{"formula": "K3Mn5Al2TiO16", "sg": "P-1", "xc": "r²SCAN+rVV10", "shear modulus [GPa]": 38, "Young's modulus [GPa]": 101}
{"formula": "orthorhombic Ni4GeAs", "sg": "#62", "xc": "r2SCAN", "shear modulus [GPa]": 38, "Young's modulus [GPa]": 107}
{"formula": "Sr3Ni8B8", "sg": "C2/m", "xc": "r2SCAN", "shear modulus [GPa]": 41, "Young's modulus [GPa]": 106}
{"formula": "cubic Fr2CsScF6", "sg": "#225", "xc": "r2SCAN", "shear modulus [GPa]": 10, "Young's modulus [GPa]": 27}